Calculated properties

| formula | method | remark | result |
|---|---|---|---|
| Cd3Zr on amorphous HfO2 | r²SCAN with HSE06 band edges | a learned potential made the glass; doubtful | hole Schottky barrier 4.176 eV |
| fcc Au(111) on top of wurtz-stannite Cu2ZnSiS4(110) | r²SCAN+rVV10 | this method failed a lab check: work of separation | ideal work of separation (W_sep) 0.72 J/m² |
| cubic AlAs(110)/monoclinic LaTaO4(100) interface | r²SCAN+rVV10 with HSE06 band edges | - | Ev(AlAs) - Ev(LaTaO4) 3.72 eV; Ec(AlAs) - Ec(LaTaO4) 0.70 eV |
| cubic AlP(110)/cubic GeTe(100) interface | r²SCAN+rVV10 with HSE06 band edges | - | Ev(AlP) - Ev(GeTe) -1.98 eV; Ec(AlP) - Ec(GeTe) 0.00 eV |
| monoclinic Nb2Se3(10-1)/orthorhombic MgTi2O5(110) interface | r²SCAN+rVV10 with HSE06 band edges | this method failed a lab check: a barrier's change between two metals on one substrate | electron Schottky barrier 1.51 eV; hole Schottky barrier 2.94 eV |
| Cr(110)/NbC(110) | r²SCAN+rVV10 | - | separation work 4.41 J/m²; adhesion work (no more than twice the surface energy of the metal) 4.41 J/m²; contact angle (CA) 66 degrees; equilibrium interfacial distance d0 1.74 Å |
| bcc W(100)/wurtz-stannite Cu2ZnSiS4(110) interface | r²SCAN+rVV10 with HSE06 band edges | this method failed a lab check: a barrier's change between two metals on one substrate | electron Schottky barrier 1.29 eV; hole Schottky barrier 1.41 eV |
| tetragonal WSi2(001)/rhombohedral AgInO2(01-12) interface | r²SCAN+rVV10 with HSE06 band edges | this method failed a lab check: a barrier's change between two metals on one substrate | electron Schottky barrier -0.62 eV; hole Schottky barrier 2.24 eV |
| hexagonal NiSb(10-10) on top of fcc Rh(100) | r²SCAN+rVV10 | - | ideal work of separation (W_sep) 2.88 J/m²; minimum interfacial distance 2.38 Å; contact potential difference Φ(NiSb) − Φ(Rh) -0.47 eV |
| tetragonal InGaP2(112) [zincblende (110)]/zinc-blende BeTe(110) interface | r²SCAN+rVV10 with HSE06 band edges | not checked against measurements | Ev(InGaP2) - Ev(BeTe) -0.12 eV; Ec(InGaP2) - Ec(BeTe) -0.72 eV |
| amorphous Al0.7Si0.3N1.1/4H-SiC interface | r²SCAN with hybrid band edges | a learned potential made the glass; this method failed a lab check: barrier for electrons | ΔEc (Al0.7Si0.3N1.1 relative to 4H-SiC) 0.892 eV |
| LaSn3/GaN(10-10) metal-semiconductor junction | r²SCAN with HSE06 band edges | this method failed its lab check | electron Schottky barrier 0.68 eV; hole Schottky barrier 2.47 eV |
| orthorhombic ScAlN2(100) [wurtzite (11-20)]/orthorhombic Ge2ON2(100) interface | r²SCAN+rVV10 with HSE06 band edges | - | Ev(ScAlN2) - Ev(Ge2ON2) 1.06 eV; Ec(ScAlN2) - Ec(Ge2ON2) 0.82 eV |
| amorphous Tm2Zr2O7/4H-SiC interface | r²SCAN with hybrid band edges | a learned potential made the glass; 4f levels left out | ΔEv (hole barrier) 2.325 eV |
| chalcopyrite ZnSnSb2(110)/cubic Cs2TeCl6(110) interface | r²SCAN+rVV10 with HSE06 band edges | - | Ev(ZnSnSb2) - Ev(Cs2TeCl6) 2.64 eV; Ec(ZnSnSb2) - Ec(Cs2TeCl6) -0.19 eV |
| amorphous ZrO2–AuNi interface | r2SCAN | a learned potential made the glass | work function of the separated electrode 4.813 eV; unrelaxed interfacial separation energy per unit area 1.241 J/m² |
| Ga(010)/AlF3(10−10) | r²SCAN+rVV10 | this method failed a lab check: a work of adhesion's change between two substrates | separation work 0.19 J/m²; adhesion work (no more than twice the surface energy of the metal) 0.19 J/m²; contact angle (CA) 149 degrees |
| cubic LaTe(100) on top of wurtz-kesterite Ag2ZnSiS4(010) | r²SCAN+rVV10 | - | minimum interfacial distance 2.73 Å; interface dipole -1.39 eV |
| Pt(001)/Nb2O5(110) | r²SCAN+rVV10 with HSE06 band edges | - | electron Schottky barrier 1.59 eV |
| antifluorite Mg2Si(110) on top of zinc-blende AlSb(110) | r²SCAN+rVV10 | - | ideal work of separation (W_sep) 1.62 J/m²; minimum interfacial distance 2.49 Å; interface dipole -0.64 eV |
| Fd-3m MgAl2O4(110) on P-4m2 AlInAs2(112) [zincblende (110)] | r²SCAN+rVV10 | - | ideal work of separation (W_sep) 1.39 J/m²; minimum interfacial distance 1.80 Å; interface dipole -0.55 eV |
| TiSi2 on Si(001), with segregated Sn | r²SCAN with HSE06 band edges | this method failed its lab check | electron Schottky barrier 0.43 eV; hole Schottky barrier 0.69 eV |
| orthorhombic Cu3Sn(100) on top of tetragonal Pd4S(110) | r²SCAN+rVV10 | - | ideal work of separation (W_sep) 3.12 J/m²; minimum interfacial distance 2.57 Å; contact potential difference Φ(Cu3Sn) − Φ(Pd4S) -0.06 eV |
| SrTi0.25Hf0.75O3/BaZrO3 heterostructure on LaInO3(001) | a dielectric-dependent hybrid + SOC | - | Ev(SrHf0.75Ti0.25O3) - Ev(BaZrO3) 0.137 eV; calculated band gap of SrTi0.25Hf0.75O3 4.733 eV; calculated band gap of BaZrO3 5.265 eV |